## MoNbCN (C2/m)
MACE-MPA-0 (machine-learned potential) results
volume per atom: 10.9 Å^3/atom

## InAlO3 (R3c), -1.5% biaxial strain in the (0001) plane
DFT (PBEsol) results
volume per atom: 10.0 Å^3/atom

## TiHf2TaO8 (titanium hafnium tantalum oxide) (#21)
MACE-MPA-0 (machine-learned potential) results
remark: not the ground state
volume per atom: 13.4 Å^3/atom

## Fe-Co-Pd-Ni compound Fe3Co2PdNi6 (#6)
EAM (force field) results
volume per atom: 11.5 Å^3/atom

## C16H20S2 (#2)
rVV10 results
remark: doubtful: the cell isn't fully relaxed
volume per atom: 9.1 Å^3/atom

## Ni-Cu-Al compound Ni2Cu4Al9 (#164)
EAM (force field) results
volume per atom: 15.9 Å^3/atom

## Ag9InSn2 (P-6m2), -1.5% biaxial strain in the (0001) plane
r2SCAN meta-GGA results
volume per atom: 18.9 Å^3/atom

## ZnCd3Te4 (zinc cadmium telluride) (#221)
PET-OMat-S (machine-learned potential) results
volume per atom: 27.8 Å^3/atom

## Pd6InGe (palladium indium germanide) (#69)
DFT (PBEsol) results
volume per atom: 15.1 Å^3/atom

## HgMg4Se2Te3 (#160)
HSE06 hybrid DFT results
volume per atom: 31.0 Å^3/atom

## CaCoNiSi2 (I-4m2)
PET-OMat-S (machine-learned potential) results
volume per atom: 15.1 Å^3/atom

## Ag2CeN2 (silver cerium nitride) (#164), biaxially strained by -1.2% in the (0001) plane
DFT (PBEsol) results
volume per atom: 14.5 Å^3/atom